Simulation summary

orthorhombic ordered GaAs$_{0.375}$Sb$_{0.625}$ (space group No. 38) was studied in DFT-r2SCAN, where its lattice parameter along the a axis equals 4.221 Å, its b equals 8.443 Å and its unit cell dimension c equals 23.76 Å.